V6Ga2C in I4/mmm by r2SCAN → unscreened plasma energy of the conduction electrons 2.26 eV, minimum principal-axis bare plasma energy ħω_p,min 2.07 eV, solar absorptance αs (opaque) 43 %, luminous transmittance of a 10 nm thick film 21 %, mean imaginary part of the interband dielectric function from 800 to 2500 nm 41
Zn2InGa3 in C2/m by r2SCAN → unscreened plasma energy of the conduction electrons 5.62 eV, minimum principal-axis bare plasma energy ħω_p,min 4.95 eV, lowest plasmon excitation energy 12.56 eV, negative of the ratio of the real to the imaginary part of the permittivity at 633 nm 0.77, solar absorptance αs (opaque) 22 %, luminous transmittance of a 10 nm thick film 11 %
BaNiRhGe2 in I-4m2 by r2SCAN → unscreened plasma energy of the conduction electrons 3.49 eV, minimum principal-axis bare plasma energy ħω_p,min 2.25 eV, lowest plasmon excitation energy 12.42 eV, negative of the ratio of the real to the imaginary part of the permittivity at 633 nm 0.27, solar absorptance αs (opaque) 47 %, luminous transmittance of a 10 nm thick film 39 %
TiNbFe2 in P4/mmm by r2SCAN → unscreened plasma energy of the conduction electrons 5.09 eV, lowest plasmon excitation energy 15.76 eV, solar absorptance αs (opaque) 42 %, luminous transmittance of a 10 nm thick film 21 %, bandwidth of hyperbolic dispersion 0.00 eV, mean imaginary part of the interband dielectric function from 800 to 2500 nm 31
HfNbRu2 in Fm-3m by r2SCAN → unscreened plasma energy of the conduction electrons 4.87 eV, lowest plasmon excitation energy 14.95 eV, solar absorptance αs (opaque) 43 %, luminous transmittance of a 10 nm thick film 17 %, mean imaginary part of the interband dielectric function from 800 to 2500 nm 30
Pd13Te3 in Fd-3m by r2SCAN → unscreened plasma energy of the conduction electrons 3.68 eV, negative of the ratio of the real to the imaginary part of the permittivity at 633 nm 0.37, solar absorptance αs (opaque) 38 %, luminous transmittance of a 10 nm thick film 32 %, mean imaginary part of the interband dielectric function from 800 to 2500 nm 41
IrPtAl2 in P4/mmm by r2SCAN → unscreened plasma energy of the conduction electrons 6.18 eV, minimum principal-axis bare plasma energy ħω_p,min 3.96 eV, lowest plasmon excitation energy 20.89 eV, negative of the ratio of the real to the imaginary part of the permittivity at 633 nm 0.31, solar absorptance αs (opaque) 38 %, luminous transmittance of a 10 nm thick film 40 %
Sc4RuPt2 in R-3m by r2SCAN → unscreened plasma energy of the conduction electrons 4.15 eV, minimum principal-axis bare plasma energy ħω_p,min 4.05 eV, lowest plasmon excitation energy 12.26 eV, negative of the ratio of the real to the imaginary part of the permittivity at 633 nm 0.25, solar absorptance αs (opaque) 47 %, luminous transmittance of a 10 nm thick film 32 %
Sr2FeRhO6 in R-3 by r2SCAN+U → unscreened plasma energy of the conduction electrons 2.26 eV, lowest plasmon excitation energy 0.85 eV, above-plasmon transparency window width 0.13 eV, solar absorptance αs (opaque) 74 %, luminous transmittance of a 10 nm thick film 69 %, bandwidth of hyperbolic dispersion 0.00 eV
Ti8Pd3Ag in P4/mmm by r2SCAN → unscreened plasma energy of the conduction electrons 3.82 eV, minimum principal-axis bare plasma energy ħω_p,min 2.76 eV, lowest plasmon excitation energy 10.99 eV, negative of the ratio of the real to the imaginary part of the permittivity at 633 nm 0.21, solar absorptance αs (opaque) 39 %, luminous transmittance of a 10 nm thick film 18 %
Mg5In6Bi in Immm by r2SCAN → unscreened plasma energy of the conduction electrons 6.46 eV, minimum principal-axis bare plasma energy ħω_p,min 5.92 eV, lowest plasmon excitation energy 11.54 eV, negative of the ratio of the real to the imaginary part of the permittivity at 633 nm 1.7, solar absorptance αs (opaque) 15 %, luminous transmittance of a 10 nm thick film 15 %
CeMgPd5P2 in P4/mmm by r2SCAN → unscreened plasma energy of the conduction electrons 3.17 eV, minimum principal-axis bare plasma energy ħω_p,min 2.64 eV, lowest plasmon excitation energy 13.37 eV, negative of the ratio of the real to the imaginary part of the permittivity at 633 nm 0.43, solar absorptance αs (opaque) 40 %, luminous transmittance of a 10 nm thick film 25 %